First-principles data

rhombohedral C1 Cl2 Cr3 N1 [R3m] by r2SCAN+rVV10 → ΔH<sub>f</sub> -0.83 eV/atom